First-principles data

formula	space group	system	method	calculated band gap E$_g$ [eV]
rhombohedral Ag$_3$GeF$_7$	R3m	-3% uniaxial strain along [11-20]	BLYP+D3(BJ)	0.76